Task: estimate the r2SCAN result for YNiAg in Cmcm (on the lattice of YPtAg).
Answer: electron-phonon coupling constant λ 0.333 and electrons' mean free path at 300 K 7.159 nm

Task: estimate the PBEsol result for tetragonal B3N2P in #119.
Answer: formation energy -0.62 eV per atom